Simulation summary

1. cubic NaTiTa2O6 (Fm-3m): MACE-MPA-0 (machine-learned potential) Hill shear modulus 63.16 GPa, Young's modulus (Voigt–Reuss–Hill average) 171.0 GPa, elastic tensor component C11 396.0 GPa, elastic tensor component C12 93.64 GPa, elastic tensor component C44 31.96 GPa, Poisson's ratio (Hill) 0.353
2. Y2LuZn6Al6 (Fmmm): PET-OMat-S (machine-learned potential) Hill shear modulus 44.12 GPa, Young's modulus (Voigt–Reuss–Hill average) 111.8 GPa, Poisson's ratio (Hill) 0.267, longitudinal sound velocity vl (polycrystalline) 5.043 km s⁻¹, transverse sound velocity vt of the polycrystalline aggregate 2.842 km s⁻¹, elastic Debye temperature θD 356.7 K
3. tetragonal TaWB (P4/mbm): MACE-MPA-0 (machine-learned potential) Hill shear modulus 145.9 GPa, Young's modulus (Voigt–Reuss–Hill average) 380.5 GPa, elastic tensor component C11 557.5 GPa, elastic tensor component C12 209.0 GPa, elastic tensor component C13 244.6 GPa, elastic tensor component C33 421.3 GPa
4. tetragonal CeIrCoSi2 (I-4m2): MACE-MPA-0 (machine-learned potential) Hill shear modulus 76.19 GPa, Young's modulus (Voigt–Reuss–Hill average) 194.2 GPa, elastic tensor component C11 226.1 GPa, elastic tensor component C12 91.67 GPa, elastic tensor component C13 104.3 GPa, elastic tensor component C33 240.8 GPa
5. rhombohedral BaP2HfO6 (R-3m), lattice parameters set to BaB2HfO6 values: MACE-MPA-0+D3(BJ) (machine-learned potential) (remark: doubtful: a control may not isolate what it is meant to, or may not be quite as described) Hill shear modulus 27.33 GPa, Young's modulus (Voigt–Reuss–Hill average) 74.86 GPa
6. orthorhombic Cs2MgGe (Cmcm): MACE-MPA-0 (machine-learned potential) Hill shear modulus 7.12 GPa, Young's modulus (Voigt–Reuss–Hill average) 18.01 GPa, Poisson's ratio (Hill) 0.265, longitudinal sound velocity vl (polycrystalline) 2.566 km s⁻¹, transverse sound velocity vt of the polycrystalline aggregate 1.452 km s⁻¹, elastic Debye temperature θD 135.6 K
7. hexagonal RbAlAsH (P63mc): MACE-MPA-0+D3(BJ) (machine-learned potential) Hill shear modulus 21.22 GPa, Young's modulus (Voigt–Reuss–Hill average) 53.76 GPa, elastic tensor component C11 74.72 GPa, elastic tensor component C12 36.28 GPa, elastic tensor component C13 19.52 GPa, elastic tensor component C33 55.06 GPa
8. SrCd2Bi2 (P-3m1): MACE-MPA-0 (machine-learned potential) Hill shear modulus 7.20 GPa, Young's modulus (Voigt–Reuss–Hill average) 20.01 GPa, elastic tensor component C11 48.12 GPa, elastic tensor component C12 22.72 GPa, elastic tensor component C13 20.06 GPa, elastic tensor component C33 51.16 GPa
9. tetragonal Nb2MoWS10 (P-4m2): PET-OMAD-S (machine-learned potential) Hill shear modulus 19.46 GPa, Young's modulus (Voigt–Reuss–Hill average) 51.90 GPa, elastic tensor component C11 89.71 GPa, elastic tensor component C12 35.70 GPa, elastic tensor component C13 34.91 GPa, elastic tensor component C33 78.12 GPa
10. orthorhombic Ti5Ga (Cmmm): MACE-MPA-0 (machine-learned potential) Hill shear modulus 31.37 GPa, Young's modulus (Voigt–Reuss–Hill average) 86.15 GPa, Poisson's ratio (Hill) 0.373, longitudinal sound velocity vl (polycrystalline) 5.501 km s⁻¹, transverse sound velocity vt of the polycrystalline aggregate 2.474 km s⁻¹, elastic Debye temperature θD 325.1 K
11. hexagonal MoNi7 (P-6m2): PET-OMat-S (machine-learned potential) Hill shear modulus 82.83 GPa, Young's modulus (Voigt–Reuss–Hill average) 220.2 GPa, elastic tensor component C11 340.4 GPa, elastic tensor component C12 167.3 GPa, elastic tensor component C13 134.4 GPa, elastic tensor component C33 376.7 GPa
12. Hf2OsPdP2 (P-4m2): PET-OMat-S (machine-learned potential) Hill shear modulus 51.07 GPa, Young's modulus (Voigt–Reuss–Hill average) 138.3 GPa, elastic tensor component C11 250.9 GPa, elastic tensor component C12 101.2 GPa, elastic tensor component C13 131.9 GPa, elastic tensor component C33 192.8 GPa
13. orthorhombic NOBr (Pnma): rVV10 Hill shear modulus 5.18 GPa, Young's modulus (Voigt–Reuss–Hill average) 13.81 GPa, Poisson's ratio (Hill) 0.334
14. orthorhombic RuCo4Cu3 (Pmmm): MACE-MPA-0 (machine-learned potential) Hill shear modulus 81.77 GPa, Young's modulus (Voigt–Reuss–Hill average) 212.8 GPa, Poisson's ratio (Hill) 0.302, longitudinal sound velocity vl (polycrystalline) 5.550 km s⁻¹, transverse sound velocity vt of the polycrystalline aggregate 2.958 km s⁻¹, elastic Debye temperature θD 433.2 K
15. Pb2SeS3 (Cmmm): PET-MAD-S 1.6 (machine-learned potential) Hill shear modulus 23.06 GPa, Young's modulus (Voigt–Reuss–Hill average) 59.98 GPa, Γ-point frequency of the computational cell's topmost phonon branch 461.4 cm-1, energy difference ΔE with respect to the Fmm2 ordered configuration -3.205 meV/atom, Poisson's ratio (Hill) 0.300, longitudinal sound velocity vl (polycrystalline) 3.510 km s⁻¹
16. Fe2CoPt (I4/mmm): EAM (force field) Hill shear modulus 42.96 GPa, Young's modulus (Voigt–Reuss–Hill average) 119.2 GPa, elastic tensor component C11 192.4 GPa, elastic tensor component C12 165.4 GPa, elastic tensor component C13 167.0 GPa, elastic tensor component C33 199.6 GPa
17. tetragonal AgGaSe2 (P-4m2): DFT-PBEsol Hill shear modulus 18.06 GPa, Young's modulus (Voigt–Reuss–Hill average) 49.35 GPa, elastic tensor component C11 89.43 GPa, elastic tensor component C12 35.92 GPa, elastic tensor component C13 55.03 GPa, elastic tensor component C33 86.64 GPa
18. cubic Lu4P3Bi (Pm-3m): DFT-PBEsol Hill shear modulus 58.40 GPa, Young's modulus (Voigt–Reuss–Hill average) 142.7 GPa, elastic tensor component C11 214.4 GPa, elastic tensor component C12 20.87 GPa, elastic tensor component C44 41.13 GPa, Poisson's ratio (Hill) 0.222
19. monoclinic Sr2GaSe4 (P21/c): PET-OMat-S (machine-learned potential) Hill shear modulus 14.79 GPa, Young's modulus (Voigt–Reuss–Hill average) 38.20 GPa, Poisson's ratio (Hill) 0.292, longitudinal sound velocity vl (polycrystalline) 3.283 km s⁻¹, transverse sound velocity vt of the polycrystalline aggregate 1.780 km s⁻¹, elastic Debye temperature θD 193.6 K
20. orthorhombic Ta5CoRu5Pt (Imm2): SevenNet-l3i5 (machine-learned potential) Hill shear modulus 28.75 GPa, Young's modulus (Voigt–Reuss–Hill average) 83.07 GPa, Poisson's ratio (Hill) 0.445, longitudinal sound velocity vl (polycrystalline) 4.428 km s⁻¹, transverse sound velocity vt of the polycrystalline aggregate 1.395 km s⁻¹, elastic Debye temperature θD 189.3 K
21. tetragonal In2WO6 (I-42m): MACE-MPA-0 (machine-learned potential) Hill shear modulus 43.09 GPa, Young's modulus (Voigt–Reuss–Hill average) 116.3 GPa, elastic tensor component C11 162.8 GPa, elastic tensor component C12 125.3 GPa, elastic tensor component C13 96.73 GPa, elastic tensor component C33 201.1 GPa
22. orthorhombic Mg2C3 (Pnnm): DFT-PBEsol Hill shear modulus 45.19 GPa, Young's modulus (Voigt–Reuss–Hill average) 116.9 GPa, Poisson's ratio (Hill) 0.294, longitudinal sound velocity vl (polycrystalline) 8.287 km s⁻¹, transverse sound velocity vt of the polycrystalline aggregate 4.479 km s⁻¹
23. BaMgAu2Zn (C2): PET-OMat-S (machine-learned potential) Hill shear modulus 13.79 GPa, Young's modulus (Voigt–Reuss–Hill average) 37.69 GPa, Γ-point frequency of the computational cell's topmost phonon branch 255.3 cm-1, energy difference ΔE with respect to the I-4m2 ordered configuration 5.696 meV/atom, Poisson's ratio (Hill) 0.367, longitudinal sound velocity vl (polycrystalline) 2.807 km s⁻¹
24. hexagonal TiNiGe (P-6m2), lattice parameters set to TiIrGe values: PET-OMat-S (machine-learned potential) Hill shear modulus 56.74 GPa, Young's modulus (Voigt–Reuss–Hill average) 142.7 GPa, elastic tensor component C11 188.6 GPa, elastic tensor component C12 64.83 GPa, elastic tensor component C13 54.42 GPa, elastic tensor component C33 160.6 GPa